Calculated properties

[LDA (VWN)] L11 PtCu [R-3m], +4.5% biaxial strain in the (11-20) plane, other dimensions held: density of states N(E) averaged over approximately E_F ± 0.2 eV = 0.477 states/eV per atom, average electron speed at the Fermi level = 6.911 10⁵ m/s
[r2SCAN meta-GGA] Ag1 Sn2 Te3 [Immm], +3% uniaxial strain along [010], other dimensions held: density of states N(E) averaged over approximately E_F ± 0.2 eV = 0.389 states/eV per atom, E_strained − E_unstrained = 7.701 meV/atom, uniaxial stress (tension positive) = 2.582 GPa